Computed values

W₈Ge₂GaSi₁₃ in Imm2, no. 44, far pair
functional: r²SCAN
d_min(Ga–Ga): 5.292 Å

Zr2Co12GaSi6 in Pm, close pair
functional: r²SCAN
d_min(Ga–Ga): 3.190 Å

Ir₆Cu₆Al₁₁Ga in P1, no. 1, middle pair
functional: r²SCAN
d_min(Ga–Ga): 4.227 Å

LaPd₄Zn₇Ga in P1, no. 1, middle pair
functional: r²SCAN
d_min(Ga–Ga): 3.545 Å